DFT results

At the r²SCAN+rVV10 level, wurtzite AlN with 25% Sc on the cation sublattice ((0001) thin film, in-plane biaxial strain -2%, one Al36Sc12N48 quasirandom supercell, homogeneous ferroelectric switching along the path through the planar h-BN-like configuration) shows a spontaneous polarization (half the charge switched along c) of 128.8 μC/cm², a mean travel of the anions relative to the cations of 1.202 Å and an effective charge of an anion over its travel of -2.94 e.
At the PBEsol on r²SCAN geometries level, Al migration by the vacancy mechanism in Re in P63/mmc (on Re's site, paired with a vacancy of Re) (remark: not checked against measurements) shows a migration barrier (in all three dimensions) of 1.77 eV, a top of the highest hop in which the guest moves (above the lowest guest-vacancy pair) of 1.14 eV and a solute-vacancy binding energy (positive if they attract) of 0.21 eV.